DFT results

BrClH₄Hg₂N₂ (#25), ε_biax = +2.4% in the (001) plane / r2SCAN / effective mass of electrons: 0.50 m_0
CN₄Si₂ (#41), ε_biax = -3% in the (010) plane / PBEsol / effective mass of electrons: 0.88 m_0
BaCs₂Te₂ (#72), in the unit cell of Cs₂PbTe₂ / HSE06 (remark: doubtful) / effective mass of electrons: 1.39 m_0
CH₄N₂Se (#26), strained +3.6% in shear between [100] and [001] / r2SCAN+D3(BJ) / effective mass of electrons: 2.12 m_0
ordered Cd₀.₅Zn₀.₅Se₀.₈₇₅Te₀.₁₂₅ (#25), strained +1.5% in shear between [001] and [100] / PBEsol+D3 / effective mass of electrons: 0.07 m_0
C₁₈H₁₄O₂Se₂ (#2), ε_biax = -1.5% in the (010) plane / r2SCAN+D3(BJ) (remark: doubtful) / effective mass of electrons: 1.04 m_0
Rb₃Se₄Ta (#217) / HSE03 / effective mass of electrons: 0.87 m_0
BeTe (#216), ε_biax = +1.6% in the (111) plane / LDA+SOC / effective mass of electrons: 0.36 m_0